First-principles data

HSE06 run on Cu2 Pd2 Sn1 in I4mm, keeping the Au2Cu2Sn lattice finished: computed bandgap energy = 0.00 eV
r2SCAN run on Ag1 Ca2 Sb1 in Fm-3m finished: formation energy from the elements = -0.76 eV atom⁻¹
SevenNet-0 (machine-learned potential) run on Ca1 In2 O4 in Fd-3m, biaxial ε∥ = -2.4%, (001) plane finished: average volume per atom = 14.5 Å³/atom
MACE-MPA-0 (machine-learned potential) run on As3 Hg1 O6 Tl1 in R3 finished: formation energy from the elements = -1.10 eV atom⁻¹
MACE-MPA-0 (machine-learned potential) run on Ag1 Cu2 Pd3 in P-3m1 finished: bulk elastic modulus = 136 GPa
r2SCAN+D3(BJ) run on HfTeH2 in R-3m finished: frequency of the lowest Γ-point optical mode (negative values denote imaginary frequencies) = 37.99 cm⁻¹
PBEsol run on BeZn3S2Se2 in R3m finished: computed bandgap energy = 1.77 eV
PBEsol run on stannite Cu2CdSnSe4 in I-42m (remark: without LO-TO splitting) finished: highest phonon wavenumber at q = 0 (without LO–TO splitting) = 224 cm⁻¹
PBEsol run on Cd3ZnSeTe3 in Cm finished: electron effective mass m* = 0.05 mₑ
r2SCAN run on Al2 As1 In2 N2 P1 in Pmm2, biaxial ε∥ = +1%, (100) plane finished: d_max from Al to its first coordination shell = 1.998 angstrom, strain perpendicular to the (100) plane = -0.798 %
r2SCAN+rVV10 run on Cd3 Pt2 in P-3m1 finished: average volume per atom = 19.5 Å³/atom
PBEsol run on Cu1 La1 O2 in R-3m finished: average volume per atom = 13.2 Å³/atom
r2SCAN+D4 run on As2 Ba1 Mg2 O8 in R-3 finished: average volume per atom = 12.8 Å³/atom
r2SCAN run on zircon-type HfSiO4, applied [110]–[001] shear of +4.5% finished: E_strain = 8.034 meV/atom, shear stress = 5.363 GPa
PBEsol run on Ag1 Al1 Cl6 Rb2 in Fm-3m finished: low-frequency dielectric constant = 10.2
LDA run on As2 P1 Sc6 Se3 in C2/m, +1.2% [100] uniaxial strain finished: DOS within ~0.4 eV of EF = 0.381 states/eV per atom, E_strain = 1.296 meV/atom, uniaxial normal stress (compression negative) = 1.880 GPa